crystal; symmetry; theory; remark; result; measured
monoclinic W2Rb2O7; P21/c; an optimally tuned hybrid (PBE-based); -; "tuned share of exact exchange at short range 23.2 %; spread of the Wannier function that it's tuned on 1.19 Å²"; -
orthorhombic Mn2VB4; Immm; r²SCAN; -; "density 5.93 g/cm³; energy above competing phases -13 meV/atom; cohesive energy 5.74 eV/atom; states at Fermi level 0.25 per eV per atom"; -
orthorhombic BaSbO2Cl; Cmcm; r²SCANh; -; magnetic moment 0.00 μB per atom; -
trigonal Ga2MgH2F6; P-3m1; r²SCAN+rVV10; -; "density 3.01 g/cm³; energy above competing phases 82 meV/atom; cohesive energy 4.01 eV/atom"; -
Cu2MgIn2S5; Cm; MPB, on r²SCAN with the gap of HSE06; -; least pitch of two waveguides at 1310 nm 1350 nm; -
tetragonal Cu8As; I4/mmm; the RPA on formation and cohesion (on r²SCAN's orbitals); from grey As; formation energy by the RPA 0.00 eV per atom; -
cubic YLa3O6(111); Ia-3; r²SCAN; -; ionization energy 4.92 eV; -
2H epsilon-GaSe; -; r²SCAN+rVV10; -; "density 5.03 g/cm³; energy above competing phases -90 meV/atom; cohesive energy 3.54 eV/atom"; GaSe (hexagonal): density = 5.03 g/cm³ (300 K)